Computed values

With B2GP-PLYP-D3(BJ)//ωB97X-D3(BJ), we obtain for the gas-phase dissociative ionization e⁻ + Hnacnac → CH3NC(CH3)CHC(CH3)NH + CH3⁺ + 2 e⁻ (parent molecule: N,N'-dimethyl-2,4-pentanediimine (enamine)) (remark: this method's mean absolute error is over its lab check's limit; spin-contaminated) a 0 K thermochemical threshold energy of 12.97 eV.

With ωB97X-D3(BJ), we obtain for an intermediate of the gas-phase ligand exchange ZnCl2 + Al(C2H5)3 → Zn(C2H5)Cl + Al(C2H5)2Cl (singlet, with both the old and the new bonds) a Zn-Cl internuclear distance for the bond broken in going from reactants to products of 2.33 Å, a Mayer bond index of the Zn-Cl bond that the reaction cleaves of 0.59, an Al-C internuclear distance for the bond broken in going from reactants to products of 2.22 Å, a Mayer bond index of the Al-C bond that the reaction cleaves of 0.43, a Zn-C bond distance (bond that forms during the reaction) of 2.08 Å and a MBO(Zn–C) for the bond formed during the reaction of 0.67.

With LAK on r²SCAN geometries, we obtain for an O atom (bonded to 2 Ga and 1 Zn; to 3 Ga and 1 Zn without the defect; 3.39 Å from the defect) at an O vacancy (charge +2; the missing O was bonded to 2 Ga and 1 Zn; nearest metals Ga at 1.8 Å, Zn at 2.0 Å, Ga at 2.1 Å, Ga at 3.3 Å and Ga at 3.7 Å) in low-density non-crystalline InGaZnO4 (mass density 5.53 g/cm³) (remark: such values missed their lab check; a learned potential made the glass) a ¹⁷O quadrupole coupling constant (C_Q) of 4.79 MHz.

Calculations on layered hexagonal (held flat) AlN with Gd on 41.7% of the cation sites (stress-free, one quasi-random Al28Gd20N48 cell) with r²SCAN+rVV10 (remark: not checked against measurements) yield an E − E_wz of 197.9 meV per formula unit.

Calculations on an O atom (bonded to 1 In, 1 Ga and 1 Zn; 3.27 Å from the defect) at an O vacancy holding two H (charge +2; as one H on metal and a hydroxyl; the missing O was bonded to 2 In and 1 Zn; nearest metals In at 1.9 Å, Zn at 2.3 Å, In at 2.6 Å, Ga at 2.9 Å and Ga at 3.3 Å) in amorphous InGaZnO_x (In/Ga/Zn molar ratio 3/2/1) with DFT-r2SCAN (remark: such values missed their lab check; a learned potential made the glass) yield a ¹⁷O quadrupole coupling constant (C_Q) of 6.17 MHz and an EFG tensor asymmetry of 0.21.

With r²SCAN+rVV10, we obtain for a (11-20) slab in vacuum with 10 cation layers cleaved from bulk wurtzite GaN (space group P6_3mc) (with 1 adsorbed HCl per face in a 29 Å² surface unit cell) (remark: not checked against measurements) a surface stress component parallel to the 5.19 Å lattice vector (positive = tensile) of -1.01 N/m, a surface stress τ transverse to the 5.19 Å unit-cell edge (τ > 0 tensile) of -1.47 N/m and a magnitude of the shear component of the surface stress along the 5.19 Å axis of 0.00 N/m.

With DFT-r2SCAN, we obtain for interstitial O next to interstitial O in monoclinic HfO2 (P21/c) (charge +1, at a 3-fold site of O, C1 symmetry, atom: the defect's O with the longer distance to its nearest O, with 1 O and 3 Hf as neighbours) an ω_E (stiffest axis, all other atoms clamped) of 687 cm⁻¹, a middle principal Einstein frequency of the atom with the rest of the lattice held fixed of 457 cm⁻¹ and an Einstein wavenumber along the softest principal axis (all other atoms fixed) of 287 cm⁻¹.

Calculations on the ligand transfer F* + SiCl4 → Cl* + SiFCl3, which hands Cl to a top La atom (originally bonded to 9 F; already with 1 Cl in place of as many F) on (0001) facet of LaF3 (surface area of 1.33 nm² per cell) with ωB97M-V//r²SCAN+rVV10 (remark: r2SCAN+rVV10 missed its lab check on barriers; other bonds change too; the barrier may be largely the molecule's release from another site) yield a reaction barrier with respect to the adsorbed reactant of 0.39 eV, a saddle-point energy relative to the separated reactants of -0.29 eV, a reverse barrier from the adsorbed products of 1.03 eV and an effective activation energy E_a,eff (largest uphill climb from any state to a later one, desorption included) of 0.68 eV.

Calculations on the aqueous species Co(NH3)5(H2O)²⁺ (quartet state, octahedral geometry) with ωB97M-V/SMD//B3LYP-D4 with no outer waters yield an IAO-derived charge on the cobalt atom of 1.37 e, a mean q_IAO per NH₃ ligand of 0.11 e, an IAO-derived charge of the aquo ligand of 0.07 e, an IAO partial charge of the most positively charged hydrogen atom of 0.425 e and an unpaired spin population on the Co atom of 2.77.

Calculations on the argon–tungsten neutral-atom pair in isolation (lowest electronic state found, relative to the separated-atom limit) with scalar-relativistic Hartree-Fock (remark: not checked against measurements) yield a V(r = 0.7 Å) of 592.4 eV, a V(r = 0.8 Å) of 364.9 eV and a V(r = 0.9 Å) of 229.3 eV.

With DFT-HSE06, we obtain for Fe at an interstitial site in zinc-blende Si0.5Ge0.5 (an ordered alloy, charge 0, spin 1, about Td symmetry, nucleus: Ge with 4 Si at 2.39 to 2.42 Å and 1 Fe at 2.80 Å, 2.8 Å from the atom with the most spin, mean of 6 alike) (remark: the isotropic part lacks core polarization) a ⁷³Ge isotropic HF parameter a of -4.75 MHz and a ⁷³Ge dipolar hyperfine constant T (A∥ = a_iso + 2T) of 0.49 MHz.

Calculations on Si at the coincidence-site-lattice interface Ru(0001)/bcc Ta(110) (substituting on the most open Ru site, one solute atom per 0.76 nm², matched at 6:5 surface cells, rotated by 19.5°, Ta strained by 0.2% and -1.8%) with DFT-r2SCAN (remark: not checked against measurements; an idealized interface, with no sites tried inside the Ta) yield a ΔE_seg (bulk Ru substitutional reference, negative = exothermic segregation) of -0.43 eV.

Calculations on vacancy-compensated Al-doped Pca2₁ Hf0.5Zr0.5O2, Al on 6.25% of cation sites and vacancies on 1.56% of O sites (stress-free, single Hf15Zr15Al2O63 special quasirandom structure, collective polarization reversal through the nonpolar tetragonal intermediate) with r²SCAN+rVV10 (remark: not checked against measurements; the tetragonal structure is distorted) yield a ferroelectric switching barrier of 49.2 meV per formula unit, a reaction energy of polarization switching, E_final − E_initial, without dopant rearrangement of 37.9 meV per formula unit and a spontaneous polarisation along c, taken as half the switched charge of 43.1 μC/cm².

Calculations on the reaction SiIN(C(CH3)(NCH3))(CH3)* → Me-amd* + SiI* on Si-terminated IrSi(011) (axes b < a < c) (Me-amd: N,N'-dimethylacetamidinate) with harmonic transition-state theory on rev-vdW-DF2 (remark: this method missed its lab check on barriers) yield a log10 k_f(200 °C) in s⁻¹ of 6.0, a log10 k_f(300 °C) in s⁻¹ of 7.2 and a log10 k_f(400 °C) in s⁻¹ of 8.1.

Calculations on an In atom (neighbours O at 2.04, 2.09, 2.17, 2.17 and 2.25 Å; nearest metal Ga at 3.14 Å; 4.07 Å from the defect) at interstitial H (charge 0; as H on metal; nearest metals Ga at 2.0 Å, Ga at 2.7 Å, Ga at 2.8 Å, Ga at 3.0 Å and Ga at 3.1 Å) in amorphous InGaO_x (In/Ga = 1/2) with DFT-r2SCAN (remark: a learned potential made the glass; this form is never the stable one in HSE06) yield an integrated s spin density within the atom's PAW sphere of 0.002 electrons, an on-site p spin magnetisation within the PAW radius of 0.001 electrons and a net spin of d character in the atom's projector augmented-wave sphere of 0.001 electrons.

With DFT-r2SCAN, we obtain for vacant O site near the boundary between non-crystalline Al2O3 and non-crystalline InGa3Zn2O8 (site in the amorphous Al2O3 film, 0.7 Å off interface 1, CN = 3 (Al), electron chemical potential at the a-InGa3Zn2O8 VBM, with respect to O2 molecules) (remark: one site in one model; a lower structure may be missing; not checked against measurements) a formation energy for a defect charge of +2 of 0.60 eV.

With DFT-r2SCAN, we obtain for monoclinic (P21/c) HfO2 with La on 3.12% of the cation sites and Nb on 3.12% of the cation sites (stress-free, one quasi-random Hf30LaNbO64 cell) a mean strain-clamped static permittivity, electronic plus ionic of 18.6, a lowest principal static κ at fixed strain of 15.2, an intermediate principal static κ at fixed strain of 19.4 and a highest principal static relative permittivity at constant strain of 21.3.

With DFT-PBEsol, we obtain for a cluster of 3 Rh atoms on pristine, unpassivated wurtzite ZnO(10-10) (most stable configuration found, no reaction with the surface) (remark: the same calculation in r2SCAN+rVV10 missed its lab check) a cluster binding energy per atom vs. separated adatoms on the surface (positive = bound) of 1.35 eV, a formation energy per atom relative to the bulk metal of 2.57 eV and an E_b = (E_slab + n E_atom − E_cluster/slab)/n of 4.10 eV.

With r²SCAN molecular dynamics, we obtain for the recoil ejection of H from the surface of Si(100)-(2×1), with one H on each dimer atom (kick along the outward normal to the H atom, which has 1 H-Si bond to the surface and is outermost, 1.18 nm² cell at 0 K, one trajectory after a recoil of 3.724 eV) a spin moment inside the atomic spheres of the hydrogen at 2.13 fs of 0.00 Bohr magnetons, a spin moment inside the atomic spheres of the hydrogen at 4.9 fs of 0.00 Bohr magnetons, a spin moment inside the atomic spheres of the hydrogen at 9.02 fs of 0.32 Bohr magnetons and a spin moment inside the atomic spheres of the hydrogen at 14.83 fs of 0.36 Bohr magnetons.

With PBE0-D3(BJ)//ωB97X-D3(BJ), we obtain for the gas-phase dissociative electron attachment e⁻ + SnHCl → SnCl + H⁻ (remark: not checked against measurements) a 0 K thermochemical threshold energy of 1.84 eV.

With scalar-relativistic MP2, we obtain for the neon–rhenium neutral-atom pair in isolation (collision: head-on, energy: CM frame, electronic state: lowest found) (remark: not checked against measurements; lacks spin-orbit coupling, which matters here) an internuclear separation at closest approach for E = 1 eV of 2.210 Å, an internuclear separation at closest approach for E = 3 eV of 1.844 Å, an internuclear separation at closest approach for E = 10 eV of 1.504 Å, an internuclear separation at closest approach for E = 30 eV of 1.231 Å and an internuclear separation at closest approach for E = 100 eV of 0.949 Å.

Calculations on Mg5Ga2 (Ibam) (r2SCAN structure, axes c < a < b) with DFT-PBEsol yield a Fermi velocity averaged over the Fermi surface of 8.22 ×10⁵ m/s.

With PBE0-D3(BJ)/SMD//B3LYP-D4, we obtain for the aqueous-phase Ge–Ge cleavage reaction of Ge(GeH3)F2-GeH3 (a cluster model for Ge) with HF (1 M etchant, +3 explicit H2O, direct reaction, no adduct formed) (remark: this method missed its lab check) a Gibbs free energy of association of the separated reactants into the reactant complex at 25 °C of 26.8 kJ/mol, a free energy at 25 °C of the bond-cleaved intermediate with a new group on the centre, relative to the isolated reactants of 140.9 kJ/mol, a TS2 free energy vs. free reactants (2 H transfers, 25 °C) of 145.0 kJ/mol and a ΔG of the product complex vs. separated reactants (25 °C) of 30.2 kJ/mol.

With ωB97M-V/SMD//B3LYP-D4, we obtain for SiHF-Si bond cleavage on model Si(100) (edge of a Si10 cage, H caps, etchant: HF2⁻, solvent: water) (3 additional explicit water molecules, 1 M etchant, associative pathway, not the lowest path found) (remark: this method missed its lab check; rough, as a constrained structure stands in for a saddle) an overall free-energy barrier ΔG‡ (25 °C, largest climb from the reactants or any earlier minimum) of 70.1 kJ/mol.